Calculated properties

compound, system, functional, remark, ¹⁷O NMR quadrupolar coupling parameter C_Q [MHz], quadrupole asymmetry parameter η
amorphous-phase InGaZnO4, "O atom (bonded to 1 In and 2 Ga; 3.11 Å from the defect) (the higher in coupling of 2 such) at an O vacancy holding one H (charge -1; as H on metal; the missing O was bonded to 3 In and 1 Zn; nearest metals Zn at 1.6 Å, In at 1.9 Å, In at 2.4 Å, In at 2.4 Å and Ga at 3.5 Å)", r2SCAN meta-GGA, "such values missed their lab check; a learned potential made the glass; metals trap two of the electrons, and in HSE06 such forms are almost never as stable as charge +1", 5.21, 0.38